First-principles data

With DFT-PBEsol, we obtain for N1 Nb1 Zr1 in P3m1 a Θ_D (elastic) of 491.4 K. With DFT-PBEsol, we obtain for magnesite (MgCO3) in R-3c a Θ_D (elastic) of 743.2 K. As measured, it has a Debye temperature of 746.8 K (single crystal, 298 K, from elastic constants, Hill average from single-crystal elastic constants, ultrasonic pulse).